HSE06+D3(BJ) predicts that Li substituting for S in GaS [R-3m] (1 in 14) (remark: doubtful) has a net spin magnetization integrated over the cell of 0.500 μ_B and a maximum atom-resolved spin moment of 0.052 μ_B.